{"formula": "LaGe2NbO8", "sg": "I-4", "case": "yttrium incorporated on the lanthanum sublattice, 1 of 4 replaced", "xc": "HSE06 hybrid DFT", "calculated widest band gap in the vicinity of the Fermi level [eV]": 4.212, "calculated E_gap (HOMO-LUMO) [eV]": 4.212}
{"formula": "ScTiGe4", "sg": "Amm2", "case": "(010) surface, 7.5 Å film", "xc": "r2SCAN meta-GGA", "DOS near EF (about ±0.2 eV) [states/eV per atom]": 0.620}
{"formula": "Fe3Ni4Ga", "sg": "I4/mmm", "case": "(100) surface, 7.1 Å film", "xc": "DFT (PBEsol)", "workfunction [eV]": 4.7}
{"formula": "wurtz-stannite MgCu2SiS4", "case": "molybdenum incorporated on the magnesium sublattice, 1 of 4 replaced", "xc": "r2SCAN+D3(BJ)-ATM", "total magnetization of the cell [Bohr magnetons]": 2, "max. atomic spin moment ms [Bohr magnetons]": 1.141}
{"formula": "RhPdAs", "case": "(10-10) surface slab, ca. 11 Å thick, in the ordered crystal's own setting", "xc": "PBEsol+DMFT", "maximum long-time d-shell magnetic moment in the paramagnetic phase [Bohr magnetons]": 0.046, "maximum equal-time d-shell moment [Bohr magnetons]": 1.183, "quasiparticle mass enhancement": 1.087}
{"formula": "La2Pt3IrSn4", "sg": "C222", "xc": "MGGAC", "DOS near EF (about ±0.4 eV) [states/eV per atom]": 0.552}
{"formula": "Fe2Co3Ni4", "sg": "C2/m", "case": "(100) surface, 10.0 Å film", "xc": "DFT-LDA", "DOS near EF (about ±0.2 eV) [states/eV per atom]": 1.255, "spin polarization near EF [%]": -67.15, "max. atomic spin moment ms [Bohr magnetons]": 2.593}
{"formula": "MoPd2", "sg": "R-3m", "case": "(0001) surface, 6.7 Å film", "xc": "rVV10", "DOS near EF (about ±0.2 eV) [states/eV per atom]": 1.137}